With OFR2, we obtain for MoLiPO [No. 51] ((100) in-plane biaxial strain of -2.4%) (remark: doubtful: the k-mesh, or the interpolation on it, may be too coarse) an electronic density of states near the Fermi level (within about 0.2 eV) of 0.616 states/eV per atom.